compound & system & functional & remark & result \\
\hline
unsupported 5-cation-layer Hf0.5Zr0.5O2 (211) slab cleaved from the antipolar Pbca phase & Miller indices referred to a 10.0 × 5.2 × 5.1 Å cell, alternating Hf and Zr planes, under -1.5% biaxial strain, clean surfaces & r2SCAN+rVV10 & not checked against measurements; the k-mesh can miss a band edge & ionisation energy on the higher-vacuum-level side 7.18 eV; IP (surface with the lower vacuum level) 7.12 eV; EA (higher-vacuum-level surface) 3.10 eV; electron affinity Eea of the termination with the lower vacuum energy 3.03 eV; calculated band gap Eg (counting any surface states) 4.09 eV \\
unsupported 8-cation-layer ZrO2 (101) slab cleaved from the monoclinic P21/c phase & double-sided H2O adsorption, 3 per side per 42 Å² cell & one-shot HSE06 on r2SCAN+rVV10 orbitals and geometries & this method missed its lab check; sensitive to the arrangement of H; the k-mesh can miss a band edge & IP (bulk VBM, average of both sides) 6.91 eV \\